Within r2SCAN, the (111) surface plane of Zn2CoTa (Fm-3m) (remark: perhaps lowered by a distortion) is found to have a surface energy of 1.22 J/m2.
Within r2SCAN, the (0001) surface plane of Ga14Au8K (P-3m1) is found to have a surface energy of 0.44 J/m2.
Within r2SCAN, the (10-12) surface plane of Be3Ni2Co (P-3m1) (no spin) is found to have a surface energy of 2.93 J/m2.
The (10-11) surface of Sc3Os3Ge2Si (P-62m) was studied in r2SCAN, where its surface energy equals 2.29 J/m2.